[r²SCAN] KNa3Ta2W2O12 (R-3m): density ρ = 7.09 g/cc, formation energy ΔEcp relative to the most competing phases = 20 meV atom⁻¹, atomization energy per atom = 6.09 eV/atom, total density of states (TDOS) at EF = 0.15 per eV per atom
[r²SCAN] Ga₄Sb₃As (I4̄2m): density ρ = 5.49 g/cc, formation energy ΔEcp relative to the most competing phases = 15 meV atom⁻¹, atomization energy per atom = 3.01 eV/atom
[r²SCAN] Y₂Zr₂O₇ (P1̄): density ρ = 5.48 g/cc, formation energy ΔEcp relative to the most competing phases = 24 meV atom⁻¹, atomization energy per atom = 7.40 eV/atom
[r²SCAN] Na₂SnGeS₃ (Cm): density ρ = 3.29 g/cc, formation energy ΔEcp relative to the most competing phases = 59 meV atom⁻¹, atomization energy per atom = 3.42 eV/atom
[r²SCAN] Ca₅Ti₄O₁₃ (Cmc2₁): density ρ = 3.92 g/cc, formation energy ΔEcp relative to the most competing phases = 6 meV atom⁻¹, atomization energy per atom = 6.42 eV/atom
[r²SCAN+rVV10] TbIr₄B₄ (P4₂/n): density ρ = 14.18 g/cc, formation energy ΔEcp relative to the most competing phases = -25 meV atom⁻¹, total density of states (TDOS) at EF = 0.24 per eV per atom
[r²SCAN+rVV10] B2 YMg: density ρ = 3.42 g/cc, atomization energy per atom = 3.20 eV/atom, total density of states (TDOS) at EF = 1.181 per eV per atom
[r²SCAN+rVV10] SnBi (Fm-3m): density ρ = 8.81 g/cc, formation energy ΔEcp relative to the most competing phases = 68 meV atom⁻¹, atomization energy per atom = 2.94 eV/atom, total density of states (TDOS) at EF = 0.45 per eV per atom
[r²SCAN] Sr₃LaTi₄N₈ (P4mm): density ρ = 5.09 g/cc, formation energy ΔEcp relative to the most competing phases = 26 meV atom⁻¹, atomization energy per atom = 5.76 eV/atom, total density of states (TDOS) at EF = 0.27 per eV per atom
[r²SCAN+U] TlCuO (P2₁/m): density ρ = 8.25 g/cc, formation energy ΔEcp relative to the most competing phases = 19 meV atom⁻¹
[r²SCAN+U] triclinic BiNiO₃: density ρ = 8.87 g/cc, formation energy ΔEcp relative to the most competing phases = 26 meV atom⁻¹
[r²SCAN] Ta₂GaC MAX phase: density ρ = 13.00 g/cc, formation energy ΔEcp relative to the most competing phases = -11 meV atom⁻¹, atomization energy per atom = 7.17 eV/atom, total density of states (TDOS) at EF = 0.38 per eV per atom [experiment: density 13.05 g/cm³ (theoretical density from lattice parameters)]
[r²SCAN] CaRe₄B₄ (P4₂/n): density ρ = 11.95 g/cc, formation energy ΔEcp relative to the most competing phases = -15 meV atom⁻¹, atomization energy per atom = 6.68 eV/atom, total density of states (TDOS) at EF = 0.43 per eV per atom
[r²SCAN+rVV10] In₃AsS₃ (Cm): density ρ = 4.47 g/cc, formation energy ΔEcp relative to the most competing phases = 73 meV atom⁻¹, atomization energy per atom = 3.47 eV/atom
[r²SCAN] MgAl₂SiP₄ (Pmn2₁): density ρ = 2.30 g/cc, atomization energy per atom = 4.02 eV/atom
[r²SCAN+rVV10] Cs₂SnBr₂F₂ (Pnma): density ρ = 4.40 g/cc, formation energy ΔEcp relative to the most competing phases = 22 meV atom⁻¹, atomization energy per atom = 3.60 eV/atom
[r²SCAN] Nb2B2C (R-3m): density ρ = 7.27 g/cc, formation energy ΔEcp relative to the most competing phases = 33 meV atom⁻¹, atomization energy per atom = 7.27 eV/atom, total density of states (TDOS) at EF = 0.34 per eV per atom
[r²SCAN+U] KNiO₂ (C2/m): density ρ = 4.56 g/cc, formation energy ΔEcp relative to the most competing phases = 54 meV atom⁻¹
[r²SCAN+rVV10] Rb₈HfS₄ (F4̄3m): density ρ = 2.58 g/cc, formation energy ΔEcp relative to the most competing phases = 162 meV atom⁻¹, atomization energy per atom = 2.94 eV/atom, total density of states (TDOS) at EF = 0.21 per eV per atom
[r²SCAN] Pt₅AsSe₃ (Pc): density ρ = 12.73 g/cc, formation energy ΔEcp relative to the most competing phases = 5 meV atom⁻¹, atomization energy per atom = 4.69 eV/atom, total density of states (TDOS) at EF = 0.34 per eV per atom
[optB86b-vdW] LaBi2Te4I (R3m): density ρ = 6.67 g/cc, formation energy ΔEcp relative to the most competing phases = 97 meV atom⁻¹
[optB86b-vdW] TiAg₂ (P3̄m1): density ρ = 8.61 g/cc, formation energy ΔEcp relative to the most competing phases = 122 meV atom⁻¹, total density of states (TDOS) at EF = 0.97 per eV per atom
[r²SCAN] ScTi3N3 (Pm-3m): density ρ = 4.81 g/cc, formation energy ΔEcp relative to the most competing phases = 131 meV atom⁻¹, total density of states (TDOS) at EF = 0.64 per eV per atom
[r²SCAN] BaTa₂O₆ (P4/mmm): density ρ = 7.77 g/cc, atomization energy per atom = 7.12 eV/atom [experiment: BaTa2O6 (hexagonal, P6/mmm): density 7.65 g/cm³ (experimental density)]
[r²SCAN] Co₄Zn₉ (I4̄3m): density ρ = 8.09 g/cc, formation energy ΔEcp relative to the most competing phases = 21 meV atom⁻¹, atomization energy per atom = 2.52 eV/atom, total density of states (TDOS) at EF = 0.38 per eV per atom
[r²SCAN] Al₄GeC₄ (P6₃mc): density ρ = 3.61 g/cc, formation energy ΔEcp relative to the most competing phases = 233 meV atom⁻¹, atomization energy per atom = 5.35 eV/atom
[r²SCAN] Co₄RuBe₂₀Al₄Si (R3m): density ρ = 4.13 g/cc, formation energy ΔEcp relative to the most competing phases = 1 meV atom⁻¹, atomization energy per atom = 4.34 eV/atom
[r²SCAN+rVV10] CuAl₅ (Cmcm): density ρ = 3.67 g/cc, formation energy ΔEcp relative to the most competing phases = 80 meV atom⁻¹, atomization energy per atom = 3.83 eV/atom, total density of states (TDOS) at EF = 0.33 per eV per atom
[r²SCAN] Mn₃As (I4̄): density ρ = 6.55 g/cc, formation energy ΔEcp relative to the most competing phases = 50 meV atom⁻¹, atomization energy per atom = 3.36 eV/atom, total density of states (TDOS) at EF = 0.54 per eV per atom
[r²SCAN+U] ZnMo₂O₄ (Pnma): density ρ = 6.34 g/cc, formation energy ΔEcp relative to the most competing phases = 44 meV atom⁻¹
[r²SCAN] LiTiAlB6 (P6mm): density ρ = 3.12 g/cc, formation energy ΔEcp relative to the most competing phases = 68 meV atom⁻¹, atomization energy per atom = 5.67 eV/atom, total density of states (TDOS) at EF = 0.17 per eV per atom
[r²SCAN+U] TiTa₂O₆ (P4₂/mnm): density ρ = 7.92 g/cc, formation energy ΔEcp relative to the most competing phases = 18 meV atom⁻¹